compound; system; theory; remark; result
elementary step CH2* → CH* + H* at the Al/Ni-terminated (110) surface of NiAl; -; harmonic transition-state theory on optB88-vdW//rev-vdW-DF2; the same calculation in rev-vdW-DF2 missed its lab check on barriers; "base-10 logarithm of the forward reaction rate constant in s⁻¹ at 200 °C 10.1; base-10 logarithm of the forward reaction rate constant in s⁻¹ at 300 °C 10.6; base-10 logarithm of the forward reaction rate constant in s⁻¹ at 400 °C 11.0; log10 of the backward rate constant in site⁻¹ s⁻¹ at 300 °C and unit coverages 7.5"
the reaction SiHF3* → SiHF2* + F* on Si-terminated TaSi2(10-12); -; harmonic transition-state theory on RPBE//rev-vdW-DF2; a lower path, on which other bonds change too, may exist; "base-10 logarithm of the forward reaction rate constant in s⁻¹ at 200 °C 0.5; base-10 logarithm of the forward reaction rate constant in s⁻¹ at 300 °C 2.4; base-10 logarithm of the forward reaction rate constant in s⁻¹ at 400 °C 3.7; log10 of the backward rate constant in site⁻¹ s⁻¹ at 300 °C and unit coverages 4.6; log10 of the reaction probability per gas-surface collision at 300 °C -13.6"
the reaction SiH3N(CH3)2* → SiH2N(CH3)2* + H* on Ni/Si-terminated NiSi(111) precovered with 1.7 CH2CHCH2 per nm²; 1.16 nm² cell; harmonic transition-state theory on rev-vdW-DF2; "this method missed its lab check on clean surfaces' barriers; an adsorbed state may be short-lived; may be too fast, as any rise to the separated fragments isn't counted"; "base-10 logarithm of the forward reaction rate constant in s⁻¹ at 200 °C 13.0; base-10 logarithm of the forward reaction rate constant in s⁻¹ at 300 °C 13.1; base-10 logarithm of the forward reaction rate constant in s⁻¹ at 400 °C 13.1"
Si–hfac bond cleavage on Ir(211) (SiOC(CF3)(CHC(CF3)(O))* → hfac* + Si*); hfac: hexafluoroacetylacetonate; harmonic transition-state theory on rev-vdW-DF2; this method missed its lab check on barriers; "base-10 logarithm of the forward reaction rate constant in s⁻¹ at 200 °C 0.9; base-10 logarithm of the forward reaction rate constant in s⁻¹ at 300 °C 3.1; base-10 logarithm of the forward reaction rate constant in s⁻¹ at 400 °C 4.7; log10 of the backward rate constant in site⁻¹ s⁻¹ at 300 °C and unit coverages 5.0"
the reaction CH2* → CH* + H* on Co/Si-terminated CoSi(100); -; harmonic transition-state theory on r²SCAN+rVV10//rev-vdW-DF2; "the same calculation in rev-vdW-DF2 missed its lab check on barriers; the slab's lower magnetic state isn't used"; "base-10 logarithm of the forward reaction rate constant in s⁻¹ at 200 °C 7.8; base-10 logarithm of the forward reaction rate constant in s⁻¹ at 300 °C 8.7; base-10 logarithm of the forward reaction rate constant in s⁻¹ at 400 °C 9.4; log10 of the backward rate constant in site⁻¹ s⁻¹ at 300 °C and unit coverages 8.7"
reaction Ta(N(CH3)2)(NH)* → Ta(HN(CH3)2)N* on N-terminated ε-TaN(10-11); -; harmonic transition-state theory on optB88-vdW//rev-vdW-DF2; the same calculation in rev-vdW-DF2 missed its lab check on barriers; "base-10 logarithm of the forward reaction rate constant in s⁻¹ at 200 °C -3.9; base-10 logarithm of the forward reaction rate constant in s⁻¹ at 300 °C -0.8; base-10 logarithm of the forward reaction rate constant in s⁻¹ at 400 °C 1.5; decadic logarithm of the backward rate coefficient in s⁻¹ at 300 °C 2.8"
the reaction CH2CHCHCH2* → CH2CHCHCH* + H* on N/Ti-terminated TiN(100); -; harmonic transition-state theory on r²SCAN+rVV10//rev-vdW-DF2; the same calculation in rev-vdW-DF2 missed its lab check on barriers; "base-10 logarithm of the forward reaction rate constant in s⁻¹ at 200 °C -9.1; base-10 logarithm of the forward reaction rate constant in s⁻¹ at 300 °C -5.1; base-10 logarithm of the forward reaction rate constant in s⁻¹ at 400 °C -2.3; log10 of the backward rate constant in site⁻¹ s⁻¹ at 300 °C and unit coverages 6.3; log10 of the reaction probability per gas-surface collision at 300 °C -9.6"
reaction Ti(N(CH3)2)2Cl2* → Ti(N(CH3)2)Cl2* + N(CH3)2* on Si-terminated C54-TiSi2(111) precovered with 17.6 Si per nm²; in-plane cell area 1.36 nm²; harmonic transition-state theory on rev-vdW-DF2; "this method missed its lab check on clean surfaces' barriers; the surface itself rearranges; the layer rearranges into a lower form than its reference; the layer has a lower arrangement that the search missed; the saddle has no imaginary mode on a rigid slab; counts from the reactant's rearranged layer; the search may have missed a lower arrangement of the layer; DFT didn't follow the whole path"; "base-10 logarithm of the forward reaction rate constant in s⁻¹ at 200 °C 11.1; base-10 logarithm of the forward reaction rate constant in s⁻¹ at 300 °C 11.2; base-10 logarithm of the forward reaction rate constant in s⁻¹ at 400 °C 11.3; log10 of the backward rate constant in site⁻¹ s⁻¹ at 300 °C and unit coverages -0.2"